Crystal & Case & Method & Remark & Result \\
\hline
HNEtMe adsorbed on α-cristobalite SiO2(101) with 4.9 single silanols per nm² & coverage 0.61 per nm², intact & r2SCAN+rVV10 & at best metastable, as a reacted form is lower in r2SCAN+rVV10 & distortion energy of the surface on adsorption 0.65 eV; deformation energy of the adsorbate 0.03 eV; interaction energy between the distorted adsorbate and distorted surface -1.67 eV; E_c^nl contribution to E_ads -0.24 eV \\
ZrCl4 on F-terminated wurtzite ZnO(10-10), 11.9 F per nm² & coverage 0.75 per nm², intact & r2SCAN+rVV10 & the surface is metastable, as it has a lower form; at best metastable, as a reacted form is lower in r2SCAN+rVV10; a bond of the surface opens & distortion energy of the surface on adsorption 4.01 eV; deformation energy of the adsorbate 2.86 eV; interaction energy between the distorted adsorbate and distorted surface -9.37 eV; E_c^nl contribution to E_ads -0.80 eV; zero-point energy change upon adsorption (ΔZPE) 0.04 eV; maximum harmonic frequency of the adsorbate 514 cm^-1 \\
BuPO3H2 adsorbed on TiN(111), with a full layer of O in the places of the next N, and H on one O in three & coverage 0.62 per nm², intact & r2SCAN+rVV10 & an idealized termination & distortion energy of the surface on adsorption 0.27 eV; deformation energy of the adsorbate 0.26 eV; interaction energy between the distorted adsorbate and distorted surface -2.16 eV; E_c^nl contribution to E_ads -0.35 eV \\
HBr adsorbed on hydroxylated monoclinic HfO2(001), with 7.6 bridging OH per nm² & coverage 0.95 per nm², intact & r2SCAN+rVV10 & at best metastable, as a reacted form is lower in r2SCAN+rVV10 & distortion energy of the surface on adsorption 0.07 eV; deformation energy of the adsorbate 0.01 eV; interaction energy between the distorted adsorbate and distorted surface -0.48 eV; E_c^nl contribution to E_ads -0.15 eV; zero-point energy change upon adsorption (ΔZPE) 0.05 eV; maximum harmonic frequency of the adsorbate 2219 cm^-1 \\
CH2 adsorbed on the hydroxylated α-Al2O3 (0001) surface (15.3 bridging OH nm⁻²) & coverage 0.73 per nm², intact & r2SCAN+rVV10 & at best metastable, as a reacted form is lower in r2SCAN+rVV10 & distortion energy of the surface on adsorption 0.58 eV; deformation energy of the adsorbate 0.33 eV; interaction energy between the distorted adsorbate and distorted surface -2.26 eV; E_c^nl contribution to E_ads -0.15 eV; zero-point energy change upon adsorption (ΔZPE) 0.23 eV; maximum harmonic frequency of the adsorbate 3040 cm^-1 \\
H2O adsorbed on Cl-terminated Si(100)-(2×1) with one Cl per dimer atom & coverage 0.85 per nm², intact & r2SCAN+rVV10 & - & distortion energy of the surface on adsorption 0.09 eV; deformation energy of the adsorbate 0.01 eV; interaction energy between the distorted adsorbate and distorted surface -0.49 eV; E_c^nl contribution to E_ads -0.16 eV; zero-point energy change upon adsorption (ΔZPE) 0.07 eV; maximum harmonic frequency of the adsorbate 3741 cm^-1 \\
TiCl4 on bare θ-phase TaN(0001) terminating in Ta & coverage 1.12 per nm², intact & r2SCAN+rVV10 & partly dissociated, with a bond stretched by over 18%; the surface is metastable, as it has a lower form; at best metastable, as a reacted form is lower in r2SCAN+rVV10 & distortion energy of the surface on adsorption 0.21 eV; deformation energy of the adsorbate 3.05 eV; interaction energy between the distorted adsorbate and distorted surface -7.75 eV; E_c^nl contribution to E_ads -0.76 eV; zero-point energy change upon adsorption (ΔZPE) 0.02 eV; maximum harmonic frequency of the adsorbate 424 cm^-1 \\